First-principles data

compound	space group	theory	largest atomic moment [μB]	magnetisation [T]	lead of parallel spins over the best other order [meV per magnetic atom]
cesium silver fluoride (CsAg₂F₅)	C2/c	r2SCAN+rVV10	0.43	0.00	-51